Calculated properties

KBe2AlF8 (C2/m) was studied in DFT (r2SCAN), where its theoretical electronic band gap equals 8.20 eV.

Ta$_{2}$CTe$_{2}$ (P-3m1, trigonal) was studied in r²SCAN+rVV10, where its theoretical density equals 10.59 g/cm³, its energy relative to competing phases equals -6 meV per atom, its energy of cohesion equals 6.44 eV/atom and its DOS at the Fermi level equals 0.17 per eV per atom.

Within r²SCAN+U, FeCsO$_{2}$ (Cmce, orthorhombic) is found to have a cell volume per atom of 19.8 Å³/atom.

L12 Au$_{3}$Li was studied in DFT (r2SCAN), where its modulus of rigidity (G) equals 24 GPa and its elastic modulus (E) equals 66 GPa.

PdRbF$_{4}$ (P4/mmm, tetragonal) was studied in DFT (r2SCAN), where its cell volume per atom equals 17.4 Å³/atom.

TaTlB$_{2}$O$_{6}$ (Pmn2$_{1}$, orthorhombic) was studied in hybrid DFT (HSE06), where its cell volume per atom equals 14.2 Å³/atom.

scandium orthoarsenate (Cmcm, orthorhombic) was studied in DFT (r2SCAN), where its cell volume per atom equals 14.0 Å³/atom.

Within DFT (PBE), yttrium oxide bromide (P4/nmm, tetragonal) is found to have a ΔE$_{f}$ of -2.93 eV/atom.

Within DFT (LDA), InTm$_{2}$ (P6$_{3}$/mmc, hexagonal) (compare: mixture) (remark: 4f moments left out) is found to have a highest LDA on-site magnetic moment of 0.00 μB.

Within DFT (r2SCAN), Cr$_{2}$KSbO$_{6}$ (P6$_{3}$22, hexagonal) is found to have a theoretical density of 3.95 g/cm³, an energy relative to competing phases of 20 meV per atom and an energy of cohesion of 4.83 eV/atom.

MgLiP (P4$_{2}$/mmc, tetragonal) was studied in r²SCANh, where its ΔE$_{f}$ equals -0.88 eV/atom.

Within DFT (PBE), SrAlBO4 (P63) is found to have a theoretical density of 3.71 g/cm³, an energy relative to competing phases of 52 meV per atom and an energy of cohesion of 6.23 eV/atom.